Computed values

formula  symmetry  case  functional  remark  result
a Si dangling bond (backed by three O) near the interface of SiO2 on Si(001) (model 4)  -  3.3 Å into the amorphous SiO2 from interface 1, total charge 0, reaction: Si• + H2O → Si-OH + H  HSE06  one path at one site in one model; the bonds that change differ from those named; a higher saddle may be missing; only one step of a longer route, starting from an intermediate; not checked against measurements  energy of the transition state relative to the neutral dangling bond alone and H2O in the gas 0.32 eV
interstitial H near the interface of SiO2 on relaxed Si0.75Ge0.25(001)  -  5.8 Å inside a-SiO2 from interface 2, coordinated by 1 O (q = +1) or 1 Si (q = -1)  HSE06  one site in one model; one charge is only metastable; its depth differs with its charge; this method missed its lab check  transition level above valence band of amorphous SiO2 (0/-1) 3.95 eV; transition level below conduction band of amorphous SiO2 (0/-1) 3.52 eV
F-43m phase of BAs with C-for-B substitution at 6.25% of the B positions (doping level 2.3×10²¹ cm⁻³)  -  neutral dopants in a periodic supercell, undoped r2SCAN lattice parameters, without SOC  TASK on r2SCAN geometries  not checked against measurements  shift on doping of the lowest level into which the conduction band edge splits -0.265 eV; spectral weight of the lowest level into which the conduction band edge splits 83 %; shift on doping of the second-lowest level into which the conduction band edge splits 0.642 eV; spectral weight of the second-lowest level into which the conduction band edge splits 15 %
tungsten (W)  Pm-3n, No. 223  vacancy-mediated Be diffusion, substitutional on the W site, paired with V_W  optB86b-vdW on r2SCAN geometries  the same calculation in r2SCAN missed its lab check on differences between solutes  activation energy of diffusion with equilibrium vacancies 5.96 eV; activation energy of diffusion at a fixed vacancy concentration 2.35 eV